A (01-15)-oriented surface of YI3 in R-3 was studied in r2SCAN+rVV10, where its specific surface energy equals 0.23 J m-2.
Within r2SCAN, a (112)-oriented surface of La2SrSe4 in I-42d is found to have a specific surface energy of 0.64 J m-2.